Calculated properties

crystal, space group, theory, remark, mixing energy relative to Cs₂TaOCl₅ and Cs₂TaOBr₅ in the I4mm structure [meV/atom]
tetragonal TaCs₂OBrCl₄, I4mm, HSE06 hybrid DFT, doubtful: it includes the strain energy of another functional's geometry, -3.836